crystal & symmetry & case & theory & remark & min eig(P$_{ij}$), elastic dipole tensor, q = -1, E$_F$ − E$_{VBM}$ = 0 (positive for expansion) [eV] & middle eigenvalue of the elastic dipole tensor, charge state -1, E$_F$ at the valence band maximum (positive for lattice expansion) [eV] & highest principal component of the elastic dipole tensor, P$_{max}$ (charge state -1, Fermi level at the valence band maximum, positive for expansion of the host) [eV] \\
\hline
HfO2 & Pca21 & interstitial H, in its lowest form at each charge & r2SCAN & not checked against measurements & -0.8 & 6.6 & 9.0 \\